Calculated properties

crystal & space group & system & method & remark & result \\
\hline
cubic W$_{2}$NbTa & Fm$\bar{3}$m & - & r²SCAN & - & volume 16.8 Å³ per atom \\
tetragonal Cu$_{2}$Cr & I4/mmm & - & PBEsol+DMFT & not the ground state & largest screened d-shell local moment in the paramagnetic phase 0.736 Bohr magnetons; max. instantaneous d moment 2.217 Bohr magnetons; mass enhancement m*/m 1.543 \\
Mg6STeSe4 & C2/m & - & HSE & - & theoretical direct band gap 2.404 eV \\
rhombohedral TaTi$_{2}$MgO$_{6}$ & R3 & -0.8% isotropic strain within the (0001) plane & r²SCAN & - & strain energy 1.322 meV/atom; average in-plane stress (tensile positive) -2.369 GPa \\
orthorhombic MgLi$_{2}$Cl$_{4}$ & Cmmm & with the lattice vectors of Li$_{2}$MgBr$_{4}$ & DFT-LDA & - & conduction-band effective mass 0.39 m_0 \\
tetragonal Al$_{5}$InAg & P4/mmm & - & PET-MAD-S 1.6 (machine-learned potential) & - & formation energy from the elements 0.11 eV/atom \\
monoclinic V$_{2}$MoTe$_{4}$ & C2/m & - & PET-OMat-S (machine-learned potential) & - & volume 23.9 Å³ per atom \\
Ga6AlPSb6 & Imm2 & - & r2SCAN+D3(BJ)-ATM & - & formation energy from the elements -0.25 eV/atom \\
D022 Ni$_{3}$V & - & - & r²SCAN & - & electronic DOS in a window of about ±0.2 eV centered on the Fermi energy 0.614 states/eV per atom; average v$_{F}$ 2.917 10⁵ m/s \\
monoclinic BaO$_{6}$Br$_{2}$ & C2/c & - & GGA-PBEsol & - & Θ$_{D}$ (elastic) 236.1 K \\
rhombohedral Sn$_{4}$Cu$_{2}$Ag & R$\bar{3}$m & - & HISS & - & theoretical VBM–CBM gap 0.00 eV \\
C15H15N3O2 & P-1 & at 4 GPa & HISS & - & theoretical direct band gap 2.097 eV; directionally averaged hole effective mass (harmonic mean) 1.913 m_0 \\
orthorhombic Co$_{2}$TaY$_{2}$ & Immm & - & BEEF-vdW & - & formation energy from the elements -0.16 eV/atom \\
orthorhombic CrBrI$_{2}$ & Amm2 & - & optPBE-vdW & not the ground state & volume 34.9 Å³ per atom \\
hexagonal TiCo$_{6}$Si$_{4}$ & P$\bar{6}$m2 & - & r²SCAN & - & volume 11.4 Å³ per atom \\
tetragonal AlCo$_{2}$AgTe$_{4}$ & I$\bar{4}$2m & - & PBEsol+DMFT & not the ground state & largest screened d-shell local moment in the paramagnetic phase 1.091 Bohr magnetons; max. instantaneous d moment 1.687 Bohr magnetons; mass enhancement m*/m 2.585 \\
monoclinic GaAuOS & P2$_{1}$/c & - & WC & - & directionally averaged hole effective mass (harmonic mean) 2.231 m_0 \\
HfPoSe4 & P2/m & - & LAK & - & theoretical direct band gap 1.506 eV \\
hexagonal Cu$_{15}$Ir & P$\bar{6}$m2 & - & SevenNet-0 (machine-learned potential) & - & elastic stiffness constant C$_{44}$ 38.25 GPa; Poisson's ratio ν$_{H}$ in the Hill approximation 0.365; polycrystalline longitudinal sound velocity 4.577 km s⁻¹; isotropic aggregate V$_{S}$ 2.107 km s⁻¹; Θ$_{D}$ (elastic) 308.4 K \\
tetragonal Mg$_{4}$SiGe$_{3}$N$_{8}$ & P$\bar{4}$ & - & PET-OMAD-S (machine-learned potential) & - & bulk modulus K 157 GPa \\
rhombohedral Rh$_{3}$ReCa$_{2}$ & R$\bar{3}$m & - & PBEsol+DMFT & - & largest screened d-shell local moment in the paramagnetic phase 0.020 Bohr magnetons; max. instantaneous d moment 1.158 Bohr magnetons; mass enhancement m*/m 1.062 \\
spinel nickel germanate & - & - & PBEsol+SOC & - & theoretical VBM–CBM gap 0.65 eV \\
orthorhombic CdCu$_{2}$Ce$_{2}$ & Immm & - & GGA-PBEsol & - & density 8.360 g/cm³; nearest-neighbor distance averaged over all atoms 2.723 Å; lattice parameter a 4.579 Å; unit-cell edge length b 6.037 Å; mean Ce-site bond distance (CN = 15) 3.287 Å \\
Ti4Mn2Ir4NiPtAl4 & I-42m & - & GGA-PBEsol & - & electronic DOS in a window of about ±0.4 eV centered on the Fermi energy 0.358 states/eV per atom \\